DFT results

## ordered Sc0.5In0.5N in R-3m
DFT (PBE) results
atomic volume: 12 Å^3/atom